Relaxed structures from a DFT study of Al substituting for Si at the coincidence interface of tetragonal MoSi2(110) with O-terminated α-quartz SiO2(0001)

They can include metastable forms and reference structures, such as a clean host or a free molecule. Learned potentials proposed many of the starting structures, and made any amorphous part.

A slab (AlMo47O84Si128, net moment 1.7 μB), relaxed in r2SCAN with the first 48 atoms held:
260
Lattice="13.5521 0 0 6.7438 11.755 0 0 0 35.76" pbc="T T F"
Si 11.735 5.017 15.068
Si 16.52 6.663 15.313
Si 7.005 3.799 15.428
Si 12.997 10.16 15.391
Si 10.858 0.272 15.528
Si 2.146 1.629 15.549
O 11.549 3.495 15.582
Si 7.978 8.313 15.636
O 16.354 5.294 16.173
O 13.618 8.91 16.209
O 2.365 0.235 16.319
O 11.591 6.006 16.345
O 16.378 7.924 16.29
O 7.434 2.557 16.372
O 6.739 5.064 16.422
O 17.234 10.795 16.534
O 12.468 11.173 16.567
O 11.331 1.356 16.683
O 1.94 2.75 16.739
O 8.478 7.139 16.692
O 7.2 9.367 16.652
Si 11.523 3.014 17.177
Si 16.282 5.297 17.862
Si 13.972 9.064 17.891
Si 16.12 10.508 17.946
Si 11.7 5.409 17.984
Si 7.162 2.565 18.054
Si 7.144 5.148 18.103
Si 9.457 6.569 18.131
Si 7.121 10.484 18.069
Si 11.685 10.558 18.084
Mo 9.457 11.721 18.245
Si 2.705 2.8 18.276
Mo 13.926 4.008 18.313
Mo 7.139 7.89 18.349
Mo 16.287 7.909 18.286
Mo 18.447 11.67 18.331
Mo 7.171 0.005 18.384
Mo 4.936 3.928 18.43
Mo 9.439 3.941 18.351
Si 13.987 6.564 18.393
Mo 11.673 7.933 18.424
Si 9.317 1.348 18.528
Si 4.974 1.372 18.454
Si 4.962 6.47 18.463
Si 9.544 9.224 18.472
Si 18.451 9.164 18.571
Si 13.327 1.708 18.715
O 4.02 2.939 6.504
O 4.986 1.683 6.691
O 13.779 0.621 6.864
O 8.92 5.31 6.887
O 5.433 7.737 6.85
O 11.011 8.505 6.965
O 15.117 11.375 7.111
O 15.074 5.352 7.188
O 7.628 11.167 7.713
Si 4.433 2.478 7.997
O 8.366 6.203 8.113
O 17.595 9.543 8.065
O 11.451 7.614 8.236
O 15.633 4.368 8.333
Si 5.094 8.263 8.332
Si 9.086 4.776 8.404
O 16.236 9.175 8.43
Si 13.546 0.545 8.461
Si 10.579 8.974 8.453
Si 15.377 10.635 8.486
Si 14.601 5.572 8.723
O 5.466 3.341 8.872
O 3.416 1.701 8.966
O 8.161 3.585 8.966
O 9.076 8.889 8.961
O 12.12 0.21 9.079
O 10.516 4.703 9.112
O 6.396 8.835 9.108
O 13.121 5.207 9.18
O 11.345 10.194 9.184
O 4.346 7.207 9.311
O 14.042 10.124 9.265
O 14.307 1.577 9.436
O 16.226 11.609 9.484
O 15.196 6.769 9.618
Si 6.767 3.547 9.798
Si 7.782 8.754 9.908
Si 11.769 5.091 10.046
Si 2.239 1.772 10.06
Si 12.688 10.22 10.106
Si 10.924 0.047 10.151
Si 16.657 7.014 10.31
O 6.631 4.96 10.569
O 7.831 7.364 10.735
O 6.849 2.328 10.849
O 2.297 3.211 10.775
O 11.477 6.483 10.825
O 7.868 10.002 10.945
O 10.854 1.419 10.997
O 12.667 11.582 10.987
O 2.451 0.58 11.141
O 11.971 3.878 11.106
O 3.409 5.648 11.138
O 12.581 8.937 11.088
O 17.999 10.539 11.13
O 16.55 8.274 11.331
Si 7.288 6.073 11.529
Si 6.499 1.088 11.808
Si 2.721 4.362 11.816
Si 12.041 7.619 11.83
Si 11.324 2.638 11.919
Si 8.5 11.106 11.929
Si 17.297 9.47 12.123
O 8.596 5.428 12.244
O 14.881 4.821 12.503
O 7.883 0.68 12.561
O 6.134 6.497 12.577
O 13.294 7.01 12.641
O 10.002 3.184 12.689
O 3.801 3.751 12.841
O 10.806 8.068 12.797
O 7.252 11.659 12.805
O 5.364 1.557 12.877
O 12.452 2.073 12.941
O 9.651 10.467 12.88
O 16.197 10.278 13.006
O 18.444 8.816 13.078
Si 9.337 4.506 13.334
Si 14.187 5.937 13.437
Si 15.33 11.478 13.646
Si 13.248 0.924 13.745
Si 4.569 2.668 13.743
Si 5.539 7.471 13.715
Si 10.365 9.304 13.742
O 10.549 5.351 14.017
O 15.357 6.735 14.196
O 8.23 4.088 14.431
O 13.206 5.15 14.447
O 11.713 9.812 14.478
O 14.146 10.862 14.54
O 12.171 0.048 14.615
O 9.581 0.607 14.608
O 4.424 6.691 14.582
O 6.829 7.838 14.638
O 14.325 1.654 14.71
O 3.458 1.943 14.67
O 5.636 3.469 14.654
O 9.278 8.839 14.868
Mo 1.566 1.972 20.504
Si 8.339 3.291 20.514
Si 12.812 3.398 20.531
Si 6.067 4.567 20.54
Si 10.572 4.593 20.462
Si 15.078 4.618 20.502
Si 10.586 7.221 20.544
Si 15.121 7.237 20.525
Si 8.28 8.502 20.544
Si 12.83 8.549 20.524
Si 8.316 11.128 20.501
Si 12.838 11.111 20.517
Si 17.314 11.125 20.498
Si 8.299 0.642 20.621
Si 3.798 0.655 20.556
Mo 6.056 1.974 20.628
Mo 10.598 1.962 20.604
Si 3.816 3.317 20.572
Mo 3.802 5.923 20.619
Mo 8.319 5.917 20.551
Mo 12.838 5.936 20.573
Si 6.076 7.206 20.583
Si 17.301 8.512 20.63
Mo 6.062 9.819 20.627
Mo 10.554 9.837 20.637
Mo 15.094 9.821 20.628
Si 12.835 0.567 20.679
Mo 2.671 0.045 22.833
Si 4.952 1.334 22.813
Si 9.479 1.343 22.821
Si 13.99 1.353 22.818
Si 2.667 2.642 22.796
Si 7.193 2.63 22.839
Si 11.707 2.648 22.836
Mo 4.933 3.941 22.837
Mo 9.457 3.944 22.813
Mo 13.972 3.941 22.797
Si 7.203 5.252 22.795
Si 11.718 5.265 22.82
Si 16.223 5.256 22.834
Si 4.917 6.548 22.812
Si 9.43 6.544 22.774
Si 13.953 6.567 22.782
Mo 7.179 7.863 22.848
Mo 11.7 7.871 22.829
Si 9.44 9.175 22.809
Si 13.967 9.181 22.814
Si 18.486 9.175 22.841
Si 7.176 10.46 22.849
Si 11.7 10.48 22.844
Si 16.201 10.467 22.821
Mo 7.21 0.027 22.874
Mo 11.724 0.028 22.858
Mo 16.219 7.864 22.865
Si 3.79 0.657 25.069
Si 8.332 0.691 25.146
Si 12.825 0.683 25.087
Mo 1.562 1.986 25.057
Mo 6.057 1.98 25.113
Mo 10.594 2.004 25.103
Si 3.814 3.291 25.13
Si 8.342 3.307 25.071
Si 12.818 3.299 25.146
Si 6.04 4.565 25.072
Si 10.573 4.592 25.071
Si 15.091 4.619 25.072
Mo 3.798 5.888 25.074
Mo 8.312 5.889 25.061
Mo 12.847 5.902 25.055
Si 6.048 7.194 25.119
Si 10.584 7.225 25.05
Si 15.088 7.231 25.088
Si 8.306 8.482 25.093
Si 12.822 8.504 25.105
Si 17.375 8.521 25.102
Mo 6.034 9.811 25.121
Mo 10.548 9.83 25.062
Mo 15.091 9.837 25.122
Si 8.291 11.118 25.1
Si 17.358 11.139 25.117
Si 12.833 11.14 25.151
Si 13.881 1.51 27.177
Si 7.103 5.187 27.249
Si 11.7 5.318 27.249
Mo 11.652 7.906 27.223
Mo 11.783 0.044 27.337
Mo 7.211 0.07 27.346
Si 4.88 1.177 27.328
Si 2.661 2.456 27.333
Si 7.269 2.655 27.278
Mo 9.469 4.019 27.288
Mo 14.001 3.963 27.273
Si 16.178 5.475 27.304
Si 9.482 6.611 27.278
Mo 7.15 7.744 27.285
Mo 16.271 8.009 27.269
Si 9.465 9.134 27.331
Si 16.222 10.668 27.326
Mo 9.324 11.721 27.284
Si 9.594 1.434 27.436
Mo 4.903 3.865 27.379
Si 4.883 6.524 27.402
Si 13.887 9.248 27.366
Si 7.194 10.218 27.365
Si 11.599 10.435 27.361
Al 13.893 6.613 27.713
Mo 18.416 9.159 27.664
Mo 11.755 2.827 28
Si 0.418 0.11 29.028
Si 2.691 3.963 29.047
Si 8.355 5.756 29.132
Si 6.003 2.098 29.154
Si 15.47 9.403 29.246
Si 12.775 4.762 29.37

A slab (Mo47O84Si129, net moment 1.7 μB), relaxed in r2SCAN with the first 48 atoms held:
260
Lattice="13.5521 0 0 6.7438 11.755 0 0 0 35.76" pbc="T T F"
Si 11.735 5.017 15.068
Si 16.52 6.663 15.313
Si 7.005 3.799 15.428
Si 12.997 10.16 15.391
Si 10.858 0.272 15.528
Si 2.146 1.629 15.549
O 11.549 3.495 15.582
Si 7.978 8.313 15.636
O 16.354 5.294 16.173
O 13.618 8.91 16.209
O 2.365 0.235 16.319
O 11.591 6.006 16.345
O 16.378 7.924 16.29
O 7.434 2.557 16.372
O 6.739 5.064 16.422
O 17.234 10.795 16.534
O 12.468 11.173 16.567
O 11.331 1.356 16.683
O 1.94 2.75 16.739
O 8.478 7.139 16.692
O 7.2 9.367 16.652
Si 11.523 3.014 17.177
Si 16.282 5.297 17.862
Si 13.972 9.064 17.891
Si 16.12 10.508 17.946
Si 11.7 5.409 17.984
Si 7.162 2.565 18.054
Si 7.144 5.148 18.103
Si 9.457 6.569 18.131
Si 7.121 10.484 18.069
Si 11.685 10.558 18.084
Mo 9.457 11.721 18.245
Si 2.705 2.8 18.276
Mo 13.926 4.008 18.313
Mo 7.139 7.89 18.349
Mo 16.287 7.909 18.286
Mo 18.447 11.67 18.331
Mo 7.171 0.005 18.384
Mo 4.936 3.928 18.43
Mo 9.439 3.941 18.351
Si 13.987 6.564 18.393
Mo 11.673 7.933 18.424
Si 9.317 1.348 18.528
Si 4.974 1.372 18.454
Si 4.962 6.47 18.463
Si 9.544 9.224 18.472
Si 18.451 9.164 18.571
Si 13.327 1.708 18.715
O 4.024 2.941 6.505
O 4.99 1.685 6.695
O 13.776 0.626 6.865
O 8.92 5.307 6.886
O 5.435 7.738 6.85
O 11.014 8.506 6.967
O 15.118 11.375 7.109
O 15.071 5.349 7.187
O 7.622 11.168 7.711
Si 4.431 2.477 8
O 8.364 6.201 8.11
O 17.591 9.541 8.065
O 11.449 7.614 8.238
O 15.629 4.364 8.332
Si 5.091 8.262 8.332
Si 9.083 4.774 8.403
O 16.232 9.173 8.43
Si 13.541 0.545 8.462
Si 10.575 8.974 8.453
Si 15.374 10.634 8.484
Si 14.598 5.569 8.722
O 5.46 3.339 8.88
O 3.41 1.698 8.963
O 8.156 3.582 8.963
O 9.071 8.888 8.956
O 12.114 0.209 9.077
O 10.511 4.702 9.115
O 6.392 8.834 9.111
O 13.118 5.205 9.178
O 11.339 10.194 9.189
O 4.342 7.205 9.308
O 14.037 10.124 9.259
O 14.302 1.573 9.441
O 16.221 11.608 9.484
O 15.194 6.764 9.618
Si 6.765 3.546 9.799
Si 7.781 8.754 9.907
Si 11.767 5.09 10.046
Si 2.236 1.771 10.06
Si 12.685 10.22 10.106
Si 10.92 0.046 10.151
Si 16.655 7.011 10.309
O 6.632 4.961 10.568
O 7.832 7.364 10.736
O 2.293 3.21 10.775
O 11.478 6.483 10.824
O 6.85 2.329 10.852
O 7.869 10.003 10.942
O 10.85 1.418 10.997
O 12.668 11.583 10.985
O 2.451 0.581 11.144
O 11.969 3.878 11.107
O 3.409 5.646 11.137
O 12.582 8.937 11.089
O 17.995 10.538 11.129
O 16.548 8.271 11.33
Si 7.29 6.073 11.529
Si 6.5 1.087 11.809
Si 2.721 4.36 11.815
Si 12.042 7.619 11.83
Si 11.323 2.636 11.919
Si 8.501 11.105 11.929
Si 17.295 9.468 12.122
O 8.598 5.427 12.243
O 14.884 4.82 12.506
O 7.885 0.677 12.56
O 6.136 6.496 12.579
O 13.295 7.008 12.64
O 10.003 3.182 12.692
O 3.804 3.747 12.836
O 10.807 8.067 12.797
O 7.253 11.655 12.807
O 5.366 1.553 12.88
O 12.453 2.07 12.939
O 9.652 10.465 12.879
O 16.196 10.274 13.008
O 18.444 8.814 13.075
Si 9.338 4.506 13.334
Si 14.188 5.936 13.438
Si 15.33 11.476 13.645
Si 13.249 0.923 13.744
Si 4.57 2.666 13.742
Si 5.539 7.47 13.714
Si 10.366 9.303 13.742
O 10.549 5.351 14.017
O 15.357 6.736 14.197
O 8.229 4.089 14.431
O 13.206 5.15 14.447
O 11.713 9.811 14.478
O 14.145 10.863 14.54
O 12.172 0.048 14.616
O 9.582 0.606 14.606
O 4.424 6.69 14.581
O 6.828 7.839 14.639
O 14.325 1.654 14.708
O 3.458 1.943 14.671
O 5.636 3.469 14.653
O 9.279 8.838 14.868
Mo 1.567 1.971 20.506
Si 8.338 3.291 20.511
Si 12.812 3.397 20.527
Si 6.067 4.567 20.541
Si 10.571 4.593 20.459
Si 15.079 4.619 20.499
Si 10.585 7.222 20.543
Si 15.123 7.238 20.526
Si 8.279 8.502 20.546
Si 12.829 8.549 20.522
Si 8.316 11.127 20.502
Si 12.837 11.111 20.516
Si 17.314 11.125 20.498
Si 8.298 0.642 20.62
Si 3.797 0.654 20.557
Mo 6.055 1.974 20.628
Mo 10.598 1.962 20.604
Si 3.816 3.317 20.573
Mo 3.803 5.923 20.621
Mo 8.318 5.918 20.553
Mo 12.839 5.936 20.572
Si 6.076 7.206 20.585
Si 17.302 8.513 20.631
Mo 6.062 9.819 20.63
Mo 10.553 9.837 20.639
Mo 15.094 9.821 20.628
Si 12.835 0.566 20.679
Mo 2.672 0.043 22.839
Si 4.952 1.333 22.813
Si 9.479 1.342 22.817
Si 13.991 1.351 22.819
Si 2.667 2.641 22.797
Si 7.191 2.63 22.836
Si 11.707 2.645 22.832
Mo 4.932 3.942 22.84
Mo 9.456 3.943 22.811
Mo 13.97 3.942 22.796
Si 7.201 5.254 22.797
Si 11.714 5.265 22.8
Si 16.226 5.258 22.83
Si 4.916 6.549 22.818
Si 9.427 6.547 22.775
Si 13.954 6.568 22.776
Mo 11.7 7.868 22.829
Si 9.44 9.174 22.814
Si 13.968 9.184 22.81
Si 18.485 9.174 22.847
Si 11.7 10.48 22.846
Si 16.201 10.468 22.821
Mo 7.209 0.029 22.873
Mo 11.725 0.028 22.859
Mo 7.178 7.864 22.855
Mo 16.22 7.865 22.866
Si 7.176 10.459 22.855
Si 10.564 4.59 25.048
Si 3.79 0.652 25.072
Si 8.333 0.691 25.145
Si 12.831 0.681 25.088
Mo 1.562 1.986 25.062
Mo 6.058 1.978 25.108
Mo 10.601 2.008 25.106
Si 3.816 3.287 25.136
Si 8.337 3.306 25.063
Si 12.819 3.297 25.127
Si 6.038 4.567 25.078
Si 15.102 4.607 25.053
Mo 3.791 5.887 25.08
Mo 8.314 5.892 25.064
Mo 12.858 5.905 25.061
Si 6.044 7.195 25.127
Si 10.586 7.224 25.055
Si 15.092 7.236 25.073
Si 8.305 8.483 25.102
Si 12.819 8.517 25.088
Si 17.37 8.525 25.13
Mo 6.032 9.811 25.13
Mo 10.554 9.822 25.074
Mo 15.086 9.838 25.118
Si 8.292 11.115 25.11
Si 17.36 11.139 25.114
Si 12.835 11.141 25.157
Si 13.883 1.522 27.19
Mo 13.987 3.997 27.248
Si 11.655 5.285 27.203
Mo 11.701 7.855 27.227
Mo 11.782 0.057 27.328
Si 4.883 1.174 27.318
Si 2.663 2.458 27.349
Si 7.265 2.656 27.267
Mo 9.468 4.007 27.267
Si 7.11 5.19 27.255
Si 16.197 5.459 27.329
Si 9.479 6.608 27.296
Mo 7.148 7.747 27.292
Mo 16.233 7.985 27.275
Si 16.235 10.674 27.319
Mo 9.331 11.717 27.29
Mo 7.215 0.075 27.354
Si 9.599 1.443 27.436
Mo 4.923 3.855 27.376
Si 4.887 6.522 27.413
Si 13.894 6.57 27.449
Si 9.478 9.124 27.35
Si 13.907 9.246 27.37
Si 7.181 10.218 27.379
Si 11.606 10.412 27.375
Mo 18.4 9.16 27.701
Mo 11.761 2.835 27.996
Si 0.431 0.116 29.036
Si 5.999 2.1 29.148
Si 2.649 3.967 29.07
Si 8.355 5.752 29.146
Si 15.468 9.468 29.24
Si 12.829 5.064 29.279

A slab (AlMo47O84Si128, net moment 1.7 μB), relaxed in r2SCAN with the first 48 atoms held:
260
Lattice="13.5521 0 0 6.7438 11.755 0 0 0 35.76" pbc="T T F"
Si 11.735 5.017 15.068
Si 16.52 6.663 15.313
Si 7.005 3.799 15.428
Si 12.997 10.16 15.391
Si 10.858 0.272 15.528
Si 2.146 1.629 15.549
O 11.549 3.495 15.582
Si 7.978 8.313 15.636
O 16.354 5.294 16.173
O 13.618 8.91 16.209
O 2.365 0.235 16.319
O 11.591 6.006 16.345
O 16.378 7.924 16.29
O 7.434 2.557 16.372
O 6.739 5.064 16.422
O 17.234 10.795 16.534
O 12.468 11.173 16.567
O 11.331 1.356 16.683
O 1.94 2.75 16.739
O 8.478 7.139 16.692
O 7.2 9.367 16.652
Si 11.523 3.014 17.177
Si 16.282 5.297 17.862
Si 13.972 9.064 17.891
Si 16.12 10.508 17.946
Si 11.7 5.409 17.984
Si 7.162 2.565 18.054
Si 7.144 5.148 18.103
Si 9.457 6.569 18.131
Si 7.121 10.484 18.069
Si 11.685 10.558 18.084
Mo 9.457 11.721 18.245
Si 2.705 2.8 18.276
Mo 13.926 4.008 18.313
Mo 7.139 7.89 18.349
Mo 16.287 7.909 18.286
Mo 18.447 11.67 18.331
Mo 7.171 0.005 18.384
Mo 4.936 3.928 18.43
Mo 9.439 3.941 18.351
Si 13.987 6.564 18.393
Mo 11.673 7.933 18.424
Si 9.317 1.348 18.528
Si 4.974 1.372 18.454
Si 4.962 6.47 18.463
Si 9.544 9.224 18.472
Si 18.451 9.164 18.571
Si 13.327 1.708 18.715
O 4.017 2.94 6.504
O 4.983 1.684 6.69
O 5.432 7.739 6.849
O 13.781 0.623 6.864
O 8.922 5.31 6.886
O 11.011 8.507 6.965
O 15.119 11.377 7.111
O 15.076 5.353 7.189
O 7.629 11.168 7.713
Si 4.433 2.478 7.997
O 8.367 6.204 8.111
O 17.596 9.545 8.066
O 11.452 7.616 8.236
O 15.634 4.37 8.336
Si 5.094 8.264 8.332
Si 9.087 4.777 8.404
O 16.236 9.176 8.429
Si 13.547 0.546 8.461
Si 10.579 8.976 8.453
Si 15.377 10.636 8.486
Si 14.602 5.574 8.723
O 5.469 3.341 8.869
O 3.417 1.702 8.967
O 8.162 3.586 8.967
O 9.076 8.89 8.961
O 12.12 0.212 9.078
O 10.516 4.704 9.113
O 6.396 8.836 9.108
O 13.121 5.21 9.179
O 11.345 10.197 9.183
O 4.346 7.209 9.311
O 14.042 10.127 9.264
O 14.308 1.577 9.437
O 16.227 11.61 9.485
O 15.196 6.771 9.618
Si 6.768 3.548 9.797
Si 7.783 8.754 9.908
Si 11.77 5.092 10.046
Si 2.239 1.772 10.06
Si 12.687 10.222 10.106
Si 10.925 0.047 10.151
Si 16.658 7.015 10.31
O 6.629 4.961 10.569
O 7.831 7.364 10.734
O 6.849 2.329 10.848
O 2.298 3.211 10.777
O 11.478 6.483 10.826
O 7.869 10.001 10.946
O 10.856 1.418 10.999
O 12.667 11.583 10.988
O 2.452 0.579 11.141
O 11.974 3.878 11.105
O 3.408 5.648 11.136
O 12.58 8.938 11.087
O 18 10.539 11.128
O 16.551 8.274 11.333
Si 7.287 6.074 11.529
Si 6.498 1.089 11.808
Si 2.72 4.363 11.816
Si 12.041 7.621 11.831
Si 11.325 2.639 11.918
Si 8.5 11.106 11.93
Si 17.298 9.472 12.123
O 8.594 5.429 12.246
O 14.879 4.823 12.501
O 7.882 0.682 12.563
O 6.132 6.5 12.576
O 13.293 7.012 12.642
O 10.002 3.186 12.686
O 3.8 3.755 12.843
O 10.805 8.07 12.796
O 7.25 11.661 12.803
O 5.361 1.559 12.875
O 12.452 2.075 12.943
O 9.649 10.469 12.883
O 16.198 10.281 13.005
O 18.444 8.819 13.08
Si 9.337 4.507 13.334
Si 14.187 5.938 13.437
Si 15.329 11.48 13.646
Si 13.248 0.926 13.744
Si 4.568 2.669 13.742
Si 5.538 7.472 13.715
Si 10.365 9.305 13.743
O 10.548 5.351 14.017
O 15.357 6.734 14.197
O 8.23 4.088 14.431
O 13.206 5.15 14.447
O 11.713 9.812 14.478
O 14.146 10.862 14.539
O 12.171 0.049 14.614
O 9.58 0.608 14.609
O 4.424 6.691 14.582
O 6.83 7.838 14.638
O 14.324 1.654 14.71
O 3.457 1.944 14.67
O 5.636 3.469 14.654
O 9.279 8.84 14.869
Mo 1.565 1.972 20.507
Si 8.339 3.293 20.509
Si 12.814 3.395 20.532
Si 6.067 4.571 20.541
Si 10.573 4.592 20.456
Si 15.078 4.619 20.505
Si 10.585 7.223 20.546
Si 15.121 7.239 20.525
Si 8.28 8.502 20.546
Si 12.83 8.549 20.524
Si 8.315 11.128 20.497
Si 12.838 11.112 20.517
Si 17.315 11.125 20.499
Si 8.3 0.642 20.619
Si 3.796 0.655 20.551
Mo 6.055 1.979 20.622
Mo 10.601 1.961 20.605
Si 3.815 3.32 20.574
Mo 3.802 5.924 20.622
Mo 8.32 5.919 20.555
Mo 12.839 5.935 20.571
Si 6.077 7.207 20.586
Si 17.303 8.514 20.63
Mo 6.063 9.82 20.626
Mo 10.554 9.837 20.635
Mo 15.095 9.82 20.63
Si 12.832 0.569 20.687
Mo 2.672 0.044 22.827
Si 4.947 1.34 22.797
Si 9.481 1.339 22.809
Si 13.989 1.351 22.828
Si 2.666 2.644 22.798
Si 7.193 2.636 22.824
Si 11.706 2.639 22.849
Mo 4.931 3.946 22.837
Mo 9.46 3.941 22.811
Mo 13.967 3.942 22.805
Si 7.204 5.256 22.8
Si 11.711 5.261 22.786
Si 16.227 5.259 22.84
Si 4.92 6.548 22.823
Si 9.43 6.549 22.785
Si 13.949 6.566 22.78
Mo 11.7 7.868 22.831
Si 9.442 9.173 22.81
Si 13.966 9.19 22.826
Si 18.485 9.175 22.841
Si 7.176 10.462 22.841
Si 11.701 10.479 22.835
Si 16.202 10.478 22.829
Mo 7.204 0.042 22.86
Mo 11.72 0.023 22.873
Mo 7.179 7.865 22.853
Mo 16.226 7.863 22.863
Si 3.777 0.656 25.037
Si 8.346 3.307 25.035
Si 10.571 4.61 25.046
Si 12.83 0.681 25.093
Mo 1.561 1.993 25.064
Mo 6.048 1.994 25.08
Mo 10.608 2.002 25.14
Si 3.813 3.293 25.135
Si 6.045 4.581 25.094
Si 15.09 4.596 25.088
Mo 3.799 5.885 25.094
Mo 8.325 5.896 25.065
Mo 12.842 5.919 25.058
Si 6.057 7.193 25.138
Si 10.597 7.226 25.071
Si 15.106 7.256 25.057
Si 8.318 8.482 25.098
Si 12.821 8.531 25.111
Si 17.33 8.519 25.101
Mo 6.046 9.807 25.11
Mo 10.56 9.818 25.07
Mo 15.055 9.845 25.071
Si 8.293 11.115 25.093
Si 12.818 11.158 25.123
Si 8.331 0.681 25.157
Si 12.828 3.302 25.166
Si 17.326 11.113 25.217
Si 4.831 1.234 27.236
Si 13.952 1.5 27.224
Si 7.251 2.726 27.205
Mo 9.484 3.975 27.232
Si 14.072 6.482 27.198
Mo 13.978 4.008 27.313
Si 7.14 5.204 27.319
Si 11.684 5.257 27.259
Si 9.518 6.592 27.312
Mo 7.213 7.754 27.283
Mo 11.782 7.862 27.329
Mo 16.217 7.901 27.266
Si 13.915 9.417 27.334
Mo 9.331 11.713 27.265
Mo 11.8 0.092 27.372
Mo 7.105 0.185 27.351
Si 2.663 2.466 27.375
Mo 4.932 3.86 27.377
Si 16.282 5.401 27.371
Si 4.925 6.559 27.441
Si 9.523 9.116 27.354
Mo 18.408 9.211 27.437
Si 7.244 10.207 27.379
Si 11.601 10.467 27.354
Si 9.488 1.37 27.505
Mo 11.687 2.657 27.661
Al 16.146 10.59 27.73
Si 0.411 0.08 29.065
Si 6.052 2.009 29.069
Si 2.643 3.928 29.134
Si 14.095 7.876 29.079
Si 8.39 5.811 29.19
Si 12.862 5.839 29.256
